Calculated properties

GGA-PBE gives a (11-20) slab of AuCu3 (R-3m) (thickness t = 4.0 Å) (remark: doubtful: the k-mesh, or the interpolation on it, may be too coarse) a mean density of states in a window of roughly ±0.2 eV centred on E_F of 0.291 states/eV per atom.
GGA-PBE predicts that a (100) slab of AuCuBi (P4/nmm) (thickness t = 8.4 Å) has a mean density of states in a window of roughly ±0.2 eV centred on E_F of 0.363 states/eV per atom.
GGA-PBE predicts that a (110) slab of BaSrPt2Sb6 (Amm2) (thickness t = 8.0 Å) (remark: doubtful) has a mean density of states in a window of roughly ±0.2 eV centred on E_F of 0.486 states/eV per atom.
LDA predicts that a (111) film of Au (about 7 Å thick) has a mean density of states in a window of roughly ±0.2 eV centred on E_F of 0.319 states/eV per atom.
r²SCAN gives tr3-calcium disilicide a mean density of states in a window of roughly ±0.2 eV centred on E_F of 0.185 states/eV per atom and a mean Fermi speed of 3.975 10⁵ m/s.
GGA-PBE gives a (11-20) slab of AlB2-type CaGa2 (thickness t = 10.8 Å) a mean density of states in a window of roughly ±0.2 eV centred on E_F of 0.813 states/eV per atom.
optB86b-vdW gives TiGeSi (F222) a mean density of states in a window of roughly ±0.2 eV centred on E_F of 0.365 states/eV per atom.
GGA-PBE gives the (001) surface of CoPtNi2Si4 (P21/m) (7.7 Å film) a mean density of states in a window of roughly ±0.2 eV centred on E_F of 0.467 states/eV per atom.